Simulation summary

At the r²SCAN+rVV10 level, Cu2SnI4 [C2/m, #12] shows an E_above_hull of 59 meV atom⁻¹, an energy of cohesion of 2.78 eV/atom, a ρ of 5.34 g/cc and a formation energy per atom including spin-orbit coupling of -0.259 eV/atom.
According to r2SCAN, Cs2IrF6 [P-3m1, #164] has an E_above_hull of 0.0 meV atom⁻¹, an energy of cohesion of 3.98 eV/atom, a ρ of 5.65 g/cc and a formation energy per atom including spin-orbit coupling of -2.474 eV/atom.